Calculated properties

Compound & Space group & Functional & Total magnetic moment per atom [μB/atom] \\
\hline
Ta8Sn & Immm & r²SCAN & 0.00 \\